Computed values

Tl2BaSe2 in P-3m1 was studied in DD-r²SCANH with spin-orbit coupling, where its theoretical energy gap equals 2.23 eV.

Within PBE, In3VSe4 in I-43m is found to have a theoretical energy gap of 1.33 eV.

Within HSE06, LaSbO2Se in I4mm is found to have a theoretical energy gap of 2.00 eV.

SrTaN2 in P6_3/mmc was studied in r2SCAN, where its theoretical energy gap equals 0.00 eV.